First-principles data

Within r2SCAN meta-GGA, nickel germanide on top of AlGaSb2(110) is found to have an interface energy of 0.69 J/m².